Simulation summary

triclinic tungstia, H at an interstitial site, at the allowed chemical potentials that minimize its formation energy by r2SCAN with HSE06 band edges => formation energy with Fermi level in mid gap -0.98 eV
Ge2SeS (012) surface (space group Pmc21), top layer Se, then S and Ge, from the bulk band edges by HSE06 hybrid DFT => electron affinity 3.82 eV